With mBEEF, we obtain for a phosphorus dopant on a titanium site in Ruddlesden–Popper Ti2Sr3O7 (1 out of 8) (remark: doubtful) a net spin magnetic moment per cell of 0.333 μ_B and a max. atomic spin moment ms of 0.193 μ_B.
With DFT (r2SCAN), we obtain for a germanium dopant on a bismuth site in mullite-type Al4Bi2O9 (1 out of 4) a net spin magnetic moment per cell of 1 μ_B and a max. atomic spin moment ms of 0.174 μ_B.
Calculations on a neutral aluminum vacancy (site 1 of 2) in tetragonal mercury aluminum sulfide (HgAl2S4) [I-4] (35-site supercell) with DFT (r2SCAN) yield a net spin magnetic moment per cell of 3 μ_B and a max. atomic spin moment ms of 0.467 μ_B.
With DFT (PBEsol), we obtain for a molybdenum dopant on a tin site in orthorhombic strontium tin oxide (SrSnO3) [Imma] (1 out of 8) (remark: doubtful: the cell isn't fully relaxed) a net spin magnetic moment per cell of 1.926 μ_B and a max. atomic spin moment ms of 1.092 μ_B.
Calculations on a neutral bromine vacancy (site 2 of 2) in orthorhombic cesium potassium bromide (CsK2Br3) [Immm] (30-site supercell) with DFT-LDA (remark: doubtful: the moment doesn't fit the electron count, so bands are partly filled on this k-mesh) yield a net spin magnetic moment per cell of 0.750 μ_B and a max. atomic spin moment ms of 0.019 μ_B.
With DFT (r2SCAN), we obtain for a neutral copper antisite on the tellurium site in monoclinic ZnCu2SiSe3Te [Cm] (32-site supercell) (remark: doubtful) a net spin magnetic moment per cell of 0.333 μ_B and a max. atomic spin moment ms of 0.042 μ_B.
Calculations on a germanium dopant on an arsenic site in chalcopyrite CdSiAs2 (1 out of 16) with DFT (PBEsol) yield a net spin magnetic moment per cell of 0.921 μ_B and a max. atomic spin moment ms of 0.153 μ_B.
Calculations on an antimony dopant on a zinc site in orthorhombic beryllium zinc sulfide (BeZnS2) [Pna21] (1 out of 8) with DFT (r2SCAN) yield a net spin magnetic moment per cell of 1 μ_B and a max. atomic spin moment ms of 0.332 μ_B.
Calculations on P substituting for O (site 2 of 4) in Ba4Ti3O10 [Fmm2] (1 in 20) with DFT (r2SCAN) yield a net spin magnetic moment per cell of 1 μ_B and a max. atomic spin moment ms of 0.718 μ_B.
With DFT-LDA, we obtain for a titanium dopant on a lanthanum site (next to 3 H) in hexagonal La2Se2HF [P-6m2] (1 out of 8) a net spin magnetic moment per cell of 0.926 μ_B and a max. atomic spin moment ms of 1.025 μ_B.
With SOGGA, we obtain for a neutral lithium vacancy (site 1 of 2) in tetragonal lithium thallium aluminum selenide (Li2TlAlSe4) [I-4] (32-site supercell) a net spin magnetic moment per cell of 0.993 μ_B and a max. atomic spin moment ms of 0.112 μ_B.
Calculations on a neutral chlorine vacancy (site 1 of 3) in monoclinic tin chloride (SnCl2) [C2/m] (27-site supercell) with rVV10 yield a net spin magnetic moment per cell of 0.993 μ_B and a max. atomic spin moment ms of 0.161 μ_B.